When Sr4CaMg2 (R-3m, no. 166) is calculated with DFT (r2SCAN), the Sr-4d N(EF) per eV per Sr atom is 1.23 and the Ca-3d N(EF) per eV per Ca atom is 0.66. We ran DFT (r2SCAN) on ordered BaGa1.5Al2.5 (Ibam, no. 72) and found that its Ba-5d N(EF) per eV per Ba atom is 0.21, its Ga-4s N(EF) per eV per Ga atom is 0.031, its Ga-4p N(EF) per eV per Ga atom is 0.18 and its Al-3p N(EF) per eV per Al atom is 0.18.